DFT results

the Pt₃Ba₂(110) surface [Cmce, no. 64] (9.7 Å thick film) was studied in r²SCAN, where its surface formation energy equals 0.9 J m-2.